Computed values

Crystal	Space group	System	Functional	Net spin moment (charge +1) [μB]	Net spin moment (charge 0) [μB]	Net spin moment (charge -2) [μB]
o-HfO2	#29	F_O–Al_Hf complex	HSE06	1	0	0